DFT results

| Formula | Space group | Method | Surface energy [J m-2] |
|---|---|---|---|
| Bi2 Sr6 Te3(110) slab | No. 12 | r2SCAN+rVV10 | 0.52 |